Simulation summary

Compound & System & Method & Remark & Interlayer electron transfer from layer 1 up to layer 2 [×10¹² cm⁻²] & Interlayer electron transfer from layer 2 up to layer 3 [×10¹² cm⁻²] \\
\hline
MoS₂ bilayer capped with a WS₂ monolayer and stacked AbA BaB AcA from bottom to top & sites labeled bottom to top, uppercase for anions and lowercase for cations, strained to the same lattice parameter & r2SCAN+rVV10 & not checked against measurements & -0.10 & 0.77 \\